DFT (PBEsol) run on HfCu2Si2 (I4/mmm, #139) finished: bulk elastic modulus = 162 GPa
PBEsol0 run on calcium zirconate (R3c, #161) finished: bulk elastic modulus = 166 GPa [observed: CaZrO3 (GdFeO3-type perovskite, Pnma): bulk modulus = 154 GPa (isothermal, from high-pressure compression)]
PET-MAD-S 1.6+D3(BJ) (machine-learned potential) run on La3Se2SF3 (R32, #155) finished: bulk elastic modulus = 86 GPa
PET-OMat-S (machine-learned potential) run on RbLi2Bi (R3m, #160) finished: bulk elastic modulus = 14 GPa
DFT (r2SCAN) run on ordered AuTe0.5S0.5 (Cmc2_1, #36) (remark: doubtful: it relaxed to a cell whose proportions differ from the given one's by over 8%) finished: bulk elastic modulus = 31 GPa
DFT (PBEsol) run on HfRuIrAl (F-43m, #216) finished: bulk elastic modulus = 234 GPa
PET-OMat-S (machine-learned potential) run on Ti2IrNiCu2Al2 (P-4m2, #115) finished: bulk elastic modulus = 158 GPa
hybrid DFT (HSE06) run on NbGe2 (Fddd) finished: bulk elastic modulus = 155 GPa
DFT (PBEsol) run on Pd4SiGe (Imma) finished: bulk elastic modulus = 181 GPa
MACE-MPA-0 (machine-learned potential) run on K5AgO2Te (P4/mmm) finished: bulk elastic modulus = 23 GPa
DFT (PBEsol) run on SrThBr6 (R-3) finished: bulk elastic modulus = 11 GPa
SevenNet-0 (machine-learned potential) run on AlSiS3 (P-31m, #162) finished: bulk elastic modulus = 61 GPa
PET-OMAD-S (machine-learned potential) run on Ga2AlPBi2 (Imm2, #44) finished: bulk elastic modulus = 50 GPa
hybrid DFT (HSE06) run on AgSc2In (Pmmm, #47) finished: bulk elastic modulus = 80 GPa
hybrid DFT (HSE06) run on YSO (Cmce, #64) finished: bulk elastic modulus = 109 GPa
DFT (PBEsol) run on ScY4N5 (I4/m, #87) finished: bulk elastic modulus = 176 GPa
MACE-MPA-0 (machine-learned potential) run on Ga3Al2P2Bi3 (R3m, #160) finished: bulk elastic modulus = 53 GPa
DFT (PBEsol) run on Ga5N2As2Sb (R3m) finished: bulk elastic modulus = 79 GPa
PET-OMAD-S (machine-learned potential) run on Ca4Zn2SbAsBi2 (Cm, #8) finished: bulk elastic modulus = 40 GPa
DFT (PBEsol) run on ordered Zr1.75Ti0.25N (Imm2, #44) finished: bulk elastic modulus = 189 GPa
DFT (PBEsol) run on NiAu2 (I4/mmm, #139) finished: bulk elastic modulus = 187 GPa
DFT (PBEsol) run on SiCO4 (C2221) finished: bulk elastic modulus = 53 GPa
optPBE-vdW run on CsNa2Au3Bi2 (R-3m, #166) (remark: doubtful: it relaxed to a cell whose proportions differ from the given one's by over 8%) finished: bulk elastic modulus = 19 GPa
hybrid DFT (HSE06) run on La3FeGe (P4mm, #99) finished: bulk elastic modulus = 51 GPa